Calculated properties

amorphous In2O3, O atom (bonded to 4 In at 2.11 to 2.24 Å), defect-free, quenched sample 7
functional: LAK on r2SCAN geometries
remark: such values missed their lab check; a learned potential made the glass
¹⁷O quadrupolar coupling constant C_Q: -1.28 MHz

amorphous oxide with a metal composition of In:Ga:Zn = 1:4:1, O atom (bonded to 3 In at 2.03 to 2.22 Å), quenched, defect-free, sample ID 4
functional: r2SCAN with semicore states
remark: such values missed their lab check; a learned potential made the glass
¹⁷O quadrupolar coupling constant C_Q: 3.83 MHz